DFT results

RbCdCrCl₆ (P312, trigonal), Ti-for-Cr substitution, 1 out of 6 / DFT-HSE06 / computed largest E_g near the Fermi energy 2.595 eV / computed energy of the lowest unoccupied state relative to the highest occupied state 2.595 eV / total spin moment m_s of the cell 16 Bohr magnetons / largest atomic spin magnetic moment 2.888 Bohr magnetons
BaNiO₃ (P6₃mc, hexagonal), Pd-for-Ni substitution, 1 out of 6 / DFT-HSE06 / computed largest E_g near the Fermi energy 3.324 eV / computed energy of the lowest unoccupied state relative to the highest occupied state 3.324 eV
ordered Mg₀.₅Cd₀.₅S₀.₇₅Te₀.₂₅ (R3m, rhombohedral), neutral S vacancy (next to 3 Cd and 1 Mg), 32-atom supercell / r2SCAN+D3(BJ) / computed largest E_g near the Fermi energy 0.839 eV / computed energy of the lowest unoccupied state relative to the highest occupied state 0.839 eV
Y₃TaO₇ (P1̄, triclinic) / vdW-DF-cx / computed largest E_g near the Fermi energy 3.734 eV / computed energy of the lowest unoccupied state relative to the highest occupied state 3.734 eV
AgC4N3 (Ima2) / DFT-PBEsol / computed largest E_g near the Fermi energy 3.338 eV / computed energy of the lowest unoccupied state relative to the highest occupied state 3.338 eV
chalcopyrite CdSnAs₂ (I4̄2d, tetragonal), Mn-for-Cd substitution, 1 out of 8 / DFT-HSE06 / computed largest E_g near the Fermi energy 0.214 eV / computed energy of the lowest unoccupied state relative to the highest occupied state 0.214 eV / total spin moment m_s of the cell 5 Bohr magnetons / largest atomic spin magnetic moment 4.479 Bohr magnetons [observed: undoped CdSnAs2 (chalcopyrite, I-42d): band gap = 0.26 eV (0 K)]
CdHgZnS₃ (Pmm2, orthorhombic), Ga-for-Zn substitution (site 2 of 2), 1 out of 4 / AM05 / computed largest E_g near the Fermi energy 0.657 eV / computed energy of the lowest unoccupied state relative to the highest occupied state 0.000 eV
RaPo (Fm-3m), Pb substituting for Ra, 1 in 16 / DFT-HSE06 / computed largest E_g near the Fermi energy 2.377 eV / computed energy of the lowest unoccupied state relative to the highest occupied state 2.377 eV
GeSi₅ (P6₃mc, hexagonal), neutral Si antisite on the Ge site, 48-atom supercell / DFT-HSE06 / computed largest E_g near the Fermi energy 0.960 eV / computed energy of the lowest unoccupied state relative to the highest occupied state 0.960 eV
CuBiSF₂ (Cmcm, orthorhombic), neutral F vacancy, 30-atom supercell / vdW-DF / computed largest E_g near the Fermi energy 0.825 eV / computed energy of the lowest unoccupied state relative to the highest occupied state 0.000 eV
MgTe (P4₂/mnm, tetragonal) / r2SCAN+SOC / computed largest E_g near the Fermi energy 2.899 eV / computed energy of the lowest unoccupied state relative to the highest occupied state 2.899 eV [observed: MgTe (zincblende, F-43m): band gap = 3.4 eV (direct, low temperature)]
GaAl4BN6 (P3) / DFT-HSE06 / computed largest E_g near the Fermi energy 5.381 eV / computed energy of the lowest unoccupied state relative to the highest occupied state 5.381 eV